formula, symmetry, case, method, result
MoNb, "Cmmm, no. 65", -, vdW-DF3-opt2, DOS within ~0.2 eV of EF 0.614 states/eV per atom; average Fermi velocity 7.758 10⁵ m/s; unscreened plasma energy averaged over polarisation directions 8.250 eV; direction-averaged resistivity scaling figure of merit (ρ0λ) 6.345 10⁻¹⁶ Ω m²
FeGa2Al6, P-62m, -, PET-OMat-S (machine-learned potential), lowest zone-centre optic mode frequency (negative when imaginary) 78.34 cm⁻¹
anhydrite (CaSO4), Cmcm, -1.6% uniaxial strain along [100], HSE06, theoretical smallest direct gap 8.655 eV
RbCl2, "I4/mmm, no. 139", -, mBEEF, theoretical smallest direct gap 3.163 eV